Within r2SCAN meta-GGA, the V_Co–O complex in CoSi2 (space group Fm-3m) (nearest neighbors of O: 2 Si) is found to have a d_min(O-Si) of 1.72 Å and an off-centre distance of oxygen from the closest ideal cobalt site (vacated) of 1.00 Å.